DFT results

Task: estimate the HSEsol result for InAlN₂ in Pna2₁.
Answer: E_form -0.80 eV atom⁻¹

Task: estimate the DFT-r2SCAN result for AcPt2In in P63/mmc.
Answer: E_form -1.00 eV atom⁻¹

Task: estimate the DFT-r2SCAN result for NaCu2Al3 in P6/mmm.
Answer: E_form -0.07 eV atom⁻¹

Q: What does r2SCANh give for Ti₁₅SnO₃₂ in P-4m2?
A: The E_form is -3.26 eV atom⁻¹.